DFT results

Crystal  System  Theory  Remark  Result
shorted MIM capacitor with a wurtzite Al0.67Sc0.33N(0001) dielectric and W(110) electrodes  8 cation planes thick, ordered alloy with zigzag chains of the rarer cation, bcc W strained to fit the film, abrupt single-domain model, with 1/3 N removed for each outermost cation at its top interface, at the top electrode  r2SCAN+rVV10  this method missed its lab check; includes any change in the interface's bonding  change in the interfacial barrier E_C − E_F on ferroelectric switching (P away from minus toward the electrode) -0.17 eV; effective interfacial screening length -0.007 angstrom
ferroelectric o-phase (Pca21) ZrO2 (111) layer between two grounded Ru (0001) contacts  6 cation planes thick, hcp Ru strained to fit the film, abrupt single-domain model, polarization counted from cubic fluorite, with 1/2 O removed for each outermost cation at its top interface, at the bottom electrode  TASK on r2SCAN+rVV10 geometries  the same calculation in r2SCAN+rVV10 missed its lab check; includes any change in the interface's bonding  change in the interfacial barrier E_C − E_F on ferroelectric switching (P away from minus toward the electrode) -0.30 eV
a shorted capacitor of polar (Pca21) ZrO2 (111) between Re(0001) electrodes  6 cation planes thick, hcp Re strained to fit the film, abrupt single-domain model, polarization counted from cubic fluorite  TASK on r2SCAN+rVV10 geometries  the same calculation in r2SCAN+rVV10 missed its lab check; includes any change in the interface's bonding  change in the interfacial barrier E_C − E_F on ferroelectric switching (P away from minus toward the electrode) 0.26 eV
ferroelectric o-phase (Pca21) HfO2 (111) layer between two grounded Ru (0001) contacts  6 cation planes thick, hcp Ru strained to fit the film, abrupt single-domain model, polarization counted from cubic fluorite, with 1/2 H added for each outermost cation at its top interface, at the top electrode  r2SCAN+rVV10  this method missed its lab check; includes any change in the interface's bonding  change in the interfacial barrier E_C − E_F on ferroelectric switching (P away from minus toward the electrode) 0.05 eV; effective interfacial screening length 0.006 angstrom
polar o-phase (Pca21) Hf0.5Zr0.5O2 (111) layer between two grounded Ir (111) contacts  6 cation planes thick, ordered alloy, fcc Ir strained to fit the film, abrupt single-domain model, polarization counted from cubic fluorite, with 1 O added for each outermost cation at its top interface, at the top electrode  TASK on r2SCAN+rVV10 geometries  the same calculation in r2SCAN+rVV10 missed its lab check; includes any change in the interface's bonding  change in the interfacial barrier E_C − E_F on ferroelectric switching (P away from minus toward the electrode) 0.18 eV
polar Pca2_1 ZrO2(001) slab between the Ti faces of two TiC(111) electrodes shorted together  d = 8 cation planes, B1-phase TiC strained to be commensurate with the film, one domain, abrupt junctions, P referred to the cubic fluorite parent phase  LDA on r2SCAN+rVV10 geometries  the same calculation in r2SCAN+rVV10 missed its lab check; includes any change in the interface's bonding  change in the interfacial barrier E_C − E_F on ferroelectric switching (P away from minus toward the electrode) 0.11 eV
shorted MIM capacitor with a wurtzite Al0.67Sc0.33N(0001) dielectric and Pt(111) electrodes  8 cation planes thick, ordered alloy with zigzag chains of the rarer cation, fcc Pt strained to fit the film, abrupt single-domain model, with Sc in place of all the outermost cations at its top interface, at the top electrode  r2SCAN+rVV10  this method missed its lab check; includes any change in the interface's bonding  change in the interfacial barrier E_C − E_F on ferroelectric switching (P away from minus toward the electrode) -0.78 eV; effective interfacial screening length -0.031 angstrom
shorted capacitor of wurtzite Al0.67Sc0.33N (0001) on Mo(110) and under Ru(0001)  8 cation planes thick, ordered alloy with zigzag chains of the rarer cation, bcc Mo and hcp Ru strained to fit the film, abrupt single-domain model, at the top electrode  LDA on r2SCAN+rVV10 geometries  the same calculation in r2SCAN+rVV10 missed its lab check; includes any change in the interface's bonding  change in the interfacial barrier E_C − E_F on ferroelectric switching (P away from minus toward the electrode) -0.06 eV
shorted MIM capacitor with a wurtzite AlN(0001) dielectric and Pt(111) electrodes  8 cation planes thick, fcc Pt strained to fit the film, single domain, with 1/3 F added for each outermost cation at its top interface, at the top electrode  r2SCAN+rVV10  this method missed its lab check; an electrode reconstructed; an interface reacted; includes any change in the interface's bonding  change in the interfacial barrier E_C − E_F on ferroelectric switching (P away from minus toward the electrode) 0.20 eV; effective interfacial screening length 0.007 angstrom
short-circuited TiC(111)/Zn0.67Mg0.33O(0001)/TiC(111) capacitor with a wurtzite film and C-terminated electrodes  8-cation-layer film, minority cations ordered in zigzag chains, rocksalt TiC electrodes strained to the film lattice, monodomain  PBEsol on r2SCAN+rVV10 geometries  the same calculation in r2SCAN+rVV10 missed its lab check; the electrode is strained by up to 6.1%; an electrode reconstructed; an interface reacted; a band edge may be pinned at the Fermi level; includes any change in the interface's bonding  change in the interfacial barrier E_C − E_F on ferroelectric switching (P away from minus toward the electrode) 1.08 eV
ferroelectric o-phase (Pca21) Hf0.5Zr0.5O2 (001) layer between two grounded W (110) contacts  8 cation planes thick, ordered alloy, bcc W strained to fit the film, abrupt single-domain model, polarization counted from cubic fluorite, with Pt in place of the metal of the electrode's first plane at its top interface, at the bottom electrode  TASK on r2SCAN+rVV10 geometries  the same calculation in r2SCAN+rVV10 missed its lab check; an electrode reconstructed; includes any change in the interface's bonding  change in the interfacial barrier E_C − E_F on ferroelectric switching (P away from minus toward the electrode) -0.32 eV
short-circuited TiN(111)/Al0.67Sc0.33N(0001)/TiN(111) capacitor with a wurtzite film and Ti-terminated electrodes  8 cation planes thick, ordered alloy with zigzag chains of the rarer cation, rock-salt TiN strained to fit the film, abrupt single-domain model, with Nb in place of the metal of the electrode's first plane at its top interface, at the bottom electrode  r2SCAN+rVV10  this method missed its lab check; the electrode is strained by up to 5.6%; includes any change in the interface's bonding  change in the interfacial barrier E_C − E_F on ferroelectric switching (P away from minus toward the electrode) -1.08 eV; effective interfacial screening length -0.042 angstrom